DFT results

B3LYP-D4/C-PCM predicts that the third saddle point on the path by which HF cleaves the Si–N bond of the silicon nitride model compound Si(NH2)F2-N(SiH3)2 in water (3 further explicit waters, etchant at 1 mol/L, associative path; at this point: 3 H transfers) has a Si-N distance (bond to the leaving group) of 1.879 Å and a magnitude of the imaginary frequency of 490 cm-1.
DD-RSH-CAM gives W on As's site in α-As2Te3 (C2/m) (on the 4i site with 6 Te neighbours at a mean 2.87 Å) (remark: spin-orbit coupling matters here, and is left out; less sure for a partly filled d or f shell; a charge may not be stable; this method missed its lab check) a transition level above valence band (+3/+1) of 0.00 eV and a transition level below conduction band (+3/+1) of 0.60 eV.